Within optB88-vdW//r2SCAN+rVV10, the reaction [C2H5S2]* + HfCl4 → Cl* + [C2H5S2]HfCl3 at a full inhibitor layer of 1,2-ethanedithiol (bound by ethanedithiol + OH* → C2H5S2* + H2O; 3.3 per nm²) on amorphous HfO2 film surface with an areal OH density of 6.7/nm² (1.19 nm² supercell) (remark: not checked against measurements; an unconfirmed saddle; one patch of a glass that a learned potential made) is found to have an ETS relative to the separated reactants of -0.69 eV and a barrier height measured from the adsorbed state of 0.51 eV.